First-principles data

Ni(EtCp)2 adsorbed on Al/Ni-terminated NiAl(110) precovered with 7.3 CH3 per nm², 1.64 nm² cell | rev-vdW-DF2 | longest carbon-carbon bond length in the adsorbate 1.53 Å | max. Ni-C bond length (adsorbate) 2.19 Å
CoSi2(001)/Pca2_1-Hf0.5Zr0.5O2(001)/CoSi2(001) junction in short circuit with Si termination of both electrodes, 8 cation planes thick, ordered alloy, fluorite-type CoSi2 strained to fit the film, abrupt single-domain model, polarization counted from cubic fluorite, with 1/2 O removed and 1/2 N added for each outermost cation at its top interface, polarized away from the top interface | LDA on r2SCAN+rVV10 geometries (remark: not checked against measurements; the electrode is strained by up to 5.1%; includes any change in the interface's reconstruction) | energy change from the stoichiometric interface (relative to O2 and N2 at 0 K, uncorrected) 3.08 eV per O replaced
argutite (germanium oxide), pair made of Si substituting for Ge and Al substituting for Ge, charge 0, spin 1/2, about Cs symmetry, nucleus: O with 1 Si at 1.94 Å, 1 Al at 2.01 Å and 1 Ge at 2.02 Å, with the most spin | hybrid DFT (HSE06) | isotropic hyperfine parameter a for ¹⁷O -56.7 MHz | anisotropic part b of the ¹⁷O hyperfine interaction (A∥ = a_iso + 2b) -122 MHz | CQ(¹⁷O) -11.3 MHz | electric field gradient asymmetry parameter 0.39 | Voronoi atomic spin population ρ 0.799 electrons | s contribution to the site's PAW-sphere spin magnetisation 0.013 electrons
As2Se3 (amorphous), one CH4 molecule | transition-state theory on r2SCAN+rVV10 (remark: not checked against measurements; a learned potential made the glass; uncertain by an order of magnitude or more; a real film may be far more permeable; in some cells one of the path's saddles is unconfirmed, so the barrier may be too low, or a lower path may be missing) | log10 P (P in mol m⁻¹ s⁻¹ Pa⁻¹, dilute gas, 25 °C, median of 5 cells) -34.0 | log10 P (P in mol m⁻¹ s⁻¹ Pa⁻¹, dilute gas, 200 °C, median of 5 cells) -26.8 | log10 P (P in mol m⁻¹ s⁻¹ Pa⁻¹, dilute gas, 400 °C, median of 5 cells) -23.1
post-reaction complex of the gas-phase ligand exchange InCl3 + Al(N(CH3)2)3 → In(N(CH3)2)Cl2 + Al(N(CH3)2)2Cl, singlet | ωB97X-D3(BJ) | In–Cl distance (bond broken in the reaction) 4.59 Å | In–Cl Mayer BO (bond cleaved in the reaction) 0.00 | Al–N distance (bond broken in the reaction) 1.95 Å | Al–N Mayer BO (bond cleaved in the reaction) 0.70 | In-N bond distance (bond that forms during the reaction) 2.17 Å | MBO(In–N) for the bond formed during the reaction 0.53
cubic yttrium(III) oxide [Ia-3], pair made of an O-site vacancy and N substituting for O, charge 0, spin 1/2, about C1 symmetry, nucleus: O with 4 Y at 2.22 to 2.35 Å, 2.22 Å from the atom with the most spin | r2SCAN on HSE06 geometries (remark: in a test radical the isotropic part was over 25% off the all-electron value) | isotropic hyperfine parameter a for ¹⁷O -14.9 MHz | anisotropic part b of the ¹⁷O hyperfine interaction (A∥ = a_iso + 2b) -3.60 MHz
(CH3)3CNH2 adsorbed on Ru(0001) precovered with 3.1 Me-amd per nm², 1.59 nm² cell, Me-amd: N,N'-dimethylacetamidinate | optB88-vdW//rev-vdW-DF2 (remark: the same calculation in rev-vdW-DF2 missed its lab check on clean surfaces) | chemisorption or physisorption energy (negative if bound) -0.52 eV
amorphous oxide with a metal composition of In:Ga:Zn = 2:1:2, In atom (bonded to 6 O at 2.10 to 2.33 Å), defect-free, quenched sample 6 | LAK on r2SCAN geometries (remark: such values missed their lab check, which had only other elements; a learned potential made the glass) | indium-115 quadrupolar coupling C_Q 213 MHz
InAl3P4 [P-43m], Bi substituting for P, an ordered alloy | DD-RSH-CAM | zero-phonon line (ZPL) for electron capture at q = +1 2.21 eV | Franck–Condon shift for electron capture at charge +1 0.28 eV | mean phonon energy Eph for capture of an electron by the +1 charge state 30 meV | S (Huang–Rhys, lower bound) for e⁻ capture at q = +1 9.2 | classical electron capture barrier for charge state +1 3.41 eV | emission peak energy for radiative electron capture in charge state +1 1.94 eV
first intermediate in the aqueous cleavage of the Si-O bond of Si(OH)F2-OH by F⁻ with NH4⁺, 3 further explicit waters, etchant at 1 mol/L, its parts already together, associative path; at this point: adduct | B3LYP-D4/C-PCM | Si–O distance to the leaving group 1.677 Å
amorphous In-Zn oxide (In:Zn = 1:5), O atom (bonded to 4 Zn; 2.88 Å from the defect) at an O vacancy with one H 4.0 Å away (charge -1; as H on metal; the missing O was bonded to 4 Zn; the metals nearest to the vacant site are In at 1.9 Å, Zn at 2.0 Å, Zn at 2.0 Å, Zn at 2.0 Å and In at 3.2 Å) | DFT (r2SCAN) (remark: such values missed their lab check; a learned potential made the glass; it may ionize in a larger cell; metals trap two of the electrons, and in HSE06 such forms are almost never as stable as charge +1) | oxygen-17 quadrupolar coupling C_Q -1.65 MHz | quadrupolar asymmetry parameter ηQ 0.82
the gas-phase dissociative ionization e⁻ + Mg(OH)(Me-amd) → Mg(Me-amd)⁺ + OH + 2 e⁻, Me-amd: N,N'-dimethylacetamidinato | CCSD(T)//ωB97X-D3(BJ) (remark: not checked against measurements) | minimum energy thermochemically required for the reaction at 0 K 10.76 eV
a free-standing (-111) film of 6 cation layers cut from monoclinic (P21/c) Hf0.5Zr0.5O2, Hf and Zr in alternate planes, bare, doped with 1 N for O and 1 F for O per 44 Å² cell, dopants in the outermost cation layer | one-shot HSE06 on r2SCAN+rVV10 orbitals and geometries (remark: not checked against measurements) | N substitution energy, HF and NH3 consumed and H2O produced 0.880 eV per N
Ge–Si oxidation by Br2(aq) in SiGe modeled as the GeH2(SiH3)-SiH3 cluster, 3 further explicit waters, etchant at 1 mol/L, one-step oxidation | r2SCAN-D4/SMD//B3LYP-D4 (remark: this method missed its lab check; the change with temperature is unreliable; ωB97M-V's barriers for Ge and SiGe are far above those from measured etch rates) | decadic logarithm of the Eyring–Polanyi rate per bond in s⁻¹ at 80 °C with etchant at 1 mol dm⁻³ 1.2
NbC (niobium(IV) carbide) [Fm-3m], interstitial Zn | optB86b-vdW on r2SCAN geometries (remark: not checked against measurements) | Zn defect formation energy (reference: elemental bulk Zn) 7.08 eV
wurtzite GaN with Sr on 16.7% of the cation sites and Sn on 16.7% of the cation sites, stress-free, one quasi-random Ga32Sr8Sn8N48 cell | r2SCAN+rVV10 (remark: the gap is narrow, which makes responses unsure) | (Z*11 + Z*22)/2 of N, mean, with axis 3 along c -2.74 e | mean c-axis Born effective charge of N -2.82 e
m-hafnium dioxide, pair made of La substituting for Hf and Al substituting for Hf, charge -1, spin 1/2, about C1 symmetry, nucleus: Hf with 7 O at 2.02 to 2.30 Å, 3.59 Å from the atom with the most spin | PBEsol on HSE06 geometries (remark: this charge is never the stable one) | Voronoi atomic spin population ρ 0.001 electrons
adsorbate-free β-Ga2O3(010), surface Ga atom (bonded to 3 O, and to N of the adsorbate; 0.1 Å above the adsorbate-free surface's top heavy atom) beside reacted SiH(NMe2)3 (split into C4H12N2Si (on Ga and O), H (on Ga) and C2H6N (on Ga)), coverage 0.73 per nm² | PBEsol ΔSCF on r2SCAN+rVV10 geometries (remark: its lab check passed, but had no case like this; the surface is metastable, as it has a lower form; its calibration, in a metal, may not carry over; other products may be lower) | BE(Ga 2p3/2) relative to E_vac of the surface prior to adsorption (single-line experimental calibration) 1122.60 eV
2H-phase MoS2 (P63/mmc) with 3.12% V-for-Mo substitution (dopant concentration 5.8×10²⁰ cm⁻³), bulk layered crystal, periodic array of neutral dopants, at the undoped r2SCAN+rVV10 lattice, no spin-orbit coupling | HSE06 on r2SCAN+rVV10 geometries (remark: not checked against measurements) | host-core-aligned shift of the valence band maximum (VBM) with doping 0.129 eV | VBM spectral weight 96 % | VBM weight on V 5.0 % | doping-induced conduction band edge shift (aligned at the host cores) 0.034 eV | Bloch spectral weight of the CB edge 99 % | V character of the CBM 1.1 %
the gas-phase abstraction Rh(acac)(cod) + CH3 → Rh(CH3C(O)CHC(CH2)O)(cod) + CH4, acac: acetylacetonate, cod: 1,5-cyclooctadiene | ωB97M-V//ωB97X-D3(BJ) (remark: this method missed its lab check on transition metals' reaction enthalpies) | ΔH_rxn at 298 K -43.1 kJ/mol | reaction free energy ΔG at 100 °C and 1 bar -40.8 kJ/mol | reaction free energy ΔG at 200 °C and 1 bar -40.3 kJ/mol | reaction free energy ΔG at 300 °C and 1 bar -39.8 kJ/mol | reaction free energy ΔG at 400 °C and 1 bar -39.3 kJ/mol
planar-constrained hexagonal h-AlN with 16.7% of the cations replaced by Zn and 16.7% by Hf, clamped to the wurtzite phase's (0001) plane at +3% biaxial strain, one quasi-random Al32Zn8Hf8N48 cell | DFT (r2SCAN) (remark: the same calculation in HSE06 missed its lab check) | calculated electronic band gap (counting any defect levels) 1.15 eV
amorphous indium gallium oxide with an atomic In:Ga ratio of 2:1, O atom (bonded to 3 In at 2.06 to 2.20 Å), defect-free, quenched sample 4 | r2SCAN with semicore states (remark: such values missed their lab check; a learned potential made the glass) | oxygen-17 quadrupolar coupling C_Q 4.51 MHz
SnO2 (stannic oxide) [P4_2/mnm], rutile-type structure, in shear on (001) along [010], other stresses relaxed | DFT (r2SCAN) | interatomic distance of the most elongated Sn-O neighbor pair at 0% applied shear strain 2.067 Å | interatomic distance of the most elongated Sn-O neighbor pair at 1.4% applied shear strain 2.073 Å | interatomic distance of the most elongated Sn-O neighbor pair at 3.5% applied shear strain 2.082 Å | interatomic distance of the most elongated Sn-O neighbor pair at 7% applied shear strain 2.099 Å | interatomic distance of the most elongated Sn-O neighbor pair at 10.5% applied shear strain 2.116 Å | interatomic distance of the most elongated Sn-O neighbor pair at 14% applied shear strain 2.135 Å
MoCl5 adsorbed on Mo(321) with an Al precoverage of 5.4 nm⁻², 1.11 nm² cell | rev-vdW-DF2 (remark: this method missed its lab check on clean surfaces; it may split as it lands; an adsorbed state may be short-lived; the clean surface was searched harder than the layer) | change in adsorption energy relative to the clean surface (positive = weaker binding) 2.09 eV
Zn4SeS3 [P-43m], interstitial N, an ordered alloy, in the growth that favours it most, with chemical potentials relative to the elements of -1.03 eV for N | r2SCAN with HSE06 band edges (remark: a lower state may be missing; an unsure finite-size correction; not checked against measurements) | formation energy (charge +3, Fermi level at VBM) 4.39 eV | formation energy (charge -3, Fermi level at VBM) 12.66 eV
the first intermediate in the aqueous cleavage of the Si-O bond of Si(NH2)2(OH)-OSiH3 (a cluster model of silicon oxynitride) by HF with H3PO4, 3 further explicit waters, etchant at 1 mol/L, its parts already together, associative path; at this point: adduct | ωB97M-V/SMD//B3LYP-D4 | Si-O Wiberg bond order (bond to the leaving group) 0.71 | IAO atomic charge at the Si centre 1.87 e | leaving O atom charge (IAO) -1.01 e | Wiberg bond order (WBO) of the new silicon–fluorine bond 0.49
reaction NiCp2* → Ni(cyclo[CCHCHCHCH])(Cp)* + H* on Ni/Si-terminated NiSi(111) precovered with 3.9 I per nm², 1.54 nm² cell | harmonic transition-state theory on RPBE//rev-vdW-DF2 (remark: any barrier to entering the layer is left out; may be too fast, as any rise to the separated fragments isn't counted) | log10 γ (reaction probability per gas-phase collision with the surface, no blocking by the layer, 300 °C) -16.7
amorphous In-Zn oxide (In:Zn = 1:2), O atom (neighbours Zn at 1.94 Å (which has 5 O), In at 2.08 Å (6 O), In at 2.08 Å (5 O); 3.18 Å from the defect) at an O vacancy holding one H (charge -1; as H on metal; the missing O was bonded to 3 Zn; nearest metals Zn at 1.7 Å, Zn at 1.7 Å, Zn at 2.8 Å, Zn at 3.1 Å and In at 3.1 Å) | r2SCAN ΔSCF (remark: not checked against measurements; a learned potential made the glass; it may ionize in a larger cell; metals trap two of the electrons, and in HSE06 such forms are almost never as stable as charge +1; includes a lasting rearrangement of the glass; without the cell's charged background, about 0.2 eV higher per unit of positive charge) | ΔBE(O 1s) relative to the O mean in the defect-free film -0.59 eV
bulk InSb (F-43m) in which 3.12% of the antimony sites are occupied by phosphorus (impurity density 4.5×10²⁰ cm⁻³), periodic array of neutral dopants, at the undoped r2SCAN+rVV10 lattice, no spin-orbit coupling | DFT (r2SCAN) (remark: not checked against measurements) | rms electron–defect scattering matrix element of the dopant multiplied by supercell volume Ω, for q = 0.83 Å⁻¹ at 0.74 eV from the conduction band edge 130 eV Å³
a shorted capacitor of polar (Pca21) Hf0.5Zr0.5O2 (111) between Rh(111) electrodes, 6 cation planes thick, ordered alloy, fcc Rh strained to fit the film, abrupt single-domain model, polarization counted from cubic fluorite, with 1/2 F added for each outermost cation at its top interface, polarized away from the top interface | LDA on r2SCAN+rVV10 geometries (remark: not checked against measurements) | normal component of the electric field within the film (negative if directed against the polarisation) 0.5 MV/cm
the aqueous oxidation of the Si-Si bond of Si(OH)2-Si on an edge of a ten-atom cage cut from silicon and capped with H, as on a (100) face (a cluster model of silicon) by ClO⁻, 3 further explicit waters, etchant at 1 mol/L, one-step oxidation | ωB97M-V/SMD//B3LYP-D4 (remark: this method missed its lab check; the change with temperature is unreliable; only the oxidant's O transfer was searched, and its Cl transfer may be much faster) | ΔG‡(80 °C, largest rise from reactants or any earlier minimum) 44.0 kJ/mol | decadic logarithm of the Eyring–Polanyi rate per bond in s⁻¹ at 80 °C with etchant at 1 mol dm⁻³ 6.4
reaction Zr(CH3O)(MeCp)2* → Zr(CH3O)(MeCp)* + (MeCp)* on Al-terminated D023-ZrAl3(110) | optB88-vdW//rev-vdW-DF2 (remark: this method puts whole depositions too far uphill) | ΔE of reaction with adsorbates at infinite separation -0.16 eV